Calculated properties

Task: estimate the VASP (PBEsol with hybrid band edges) result for SnSe grown at 320 °C (anion share 1) with K at a doping level of 10^16 cm⁻³ (remark: an upper limit).
Answer: log10 of the compensating charge per cm³ 12

Task: estimate the HSE (33% exact exchange) defect energies in mass action result for a crystal of SnS with sodium doping of 10^18 per cm³, thermally annealed at 275 °C following 500 °C growth at anion share 1 under hydrogen at 10^−2.5 bar (remark: hydrogen from H2 or its compound with the anion, whichever gives it the lower chemical potential; in holes, at the solubility limit).
Answer: log10 of the doping limit per cm³ 19.78

Q: What does our DFT code (LDA, charged gate) give for the Cl–Si6–H film strained by +1.5% at a 2D hole density of 2.4×10¹³ cm⁻²?
A: The Stark shift of the gap is -33 meV, the gate voltage is -3.04 V and the capacitance-equivalent thickness is 1.50 nm.

Q: What does r²SCAN give for Mg2Cu2GaAl (Cmcm)?
A: The magnetic moment is 0.00 μB per atom.

Task: estimate the r²SCAN+rVV10 result for NaGaI2 (Cmcm).
Answer: formation energy -0.86 eV per atom

Q: What does our DFT code (PBEsol) give for Si: the Si(001) surface with 1 Br, 1 Cl and 2 H added, structure b695f5?
A: The energy from the start is -1.56 eV.

Q: What does HSE06+D3 give for monoclinic HgSeSO7 (P21, monoclinic)?
A: The magnetic moment is 0.00 μB per atom.

Task: estimate the r²SCAN result for tetragonal YMg2 (P4/nmm, tetragonal).
Answer: density 2.91 g/cm³, energy above competing phases 63 meV/atom, cohesive energy 2.56 eV/atom and states at Fermi level 0.49 per eV per atom

Q: What does r²SCAN give for orthorhombic W2Os2Ir (Cmcm, orthorhombic)?
A: The magnetic moment is 0.00 μB per atom.

Task: estimate the GGA-PBE result for the (2 1 0) surface plane of cubic IrAuBe2 (Fm-3m, cubic).
Answer: surface energy 1.60 J/m²

Task: estimate the r²SCAN+rVV10 result for tetragonal Sr2Ti2As2H3 (I4/mmm, tetragonal).
Answer: formation energy -0.97 eV per atom

In the lab, Ca2Al2O5 (Ima2) shows a density of 3480 kg/m³ (orthorhombic, prepared at 2500 MPa, X-ray density).
Task: estimate the r²SCAN result for brownmillerite Ca2Al2O5.
Answer: density 3.50 g/cm³, energy above competing phases -2 meV/atom and cohesive energy 6.15 eV/atom